Compound & Space group & Method & net spin moment [Bohr magnetons per atom] \\
\hline
Hf$_{2}$VS$_{4}$Te$_{2}$ & P3m1, No. 156 & HSEsol & 0.17 \\